Simulation summary

crystal  symmetry  system  method  result
tetragonal VZn2Al  P4/mmm  -  PBEsol  lowest optical phonon at the zone centre (negative if imaginary) 166.8 cm⁻¹
trigonal SrCaNI  P-3m1  -0.5% (0001) biaxial strain  PBEsol  lowest optical phonon at the zone centre (negative if imaginary) 49.01 cm⁻¹; mean electronic relative permittivity 5.825; long-wavelength refractive index (mean over directions) 2.414; birefringence (extraordinary less ordinary index) 0.012